DFT results

rev-vdW-DF2 gives the band of the Ru-O stretch of O bonded to Mo and Ru (mixed with the Mo-Cl stretch of Cl bonded to Mo; the higher in wavenumber of 2 such; one mode per cell) at the reacting site after the step MoO2Cl2 → MoO2Cl* + Cl* on bare Ru(0001) (1.0 nm² cell) (remark: the product may have lower forms) an average interatomic distance in the bonds that stretch of 2.074 Å.
DFT-PBEsol predicts that the band of the O-H stretch of hydrogen-bonded OH bonded to Si (one mode per cell) at the reacting site before the step O-MoOCl3* + NH3 → O-MoOCl2(NH2)* + HCl (earlier: MoOCl4 binds at O-H and loses Cl as HCl) on α-cristobalite SiO2(101) with 4.9 single silanols per nm² (1.6 nm² cell) has an average interatomic distance in the bonds that stretch of 0.985 Å.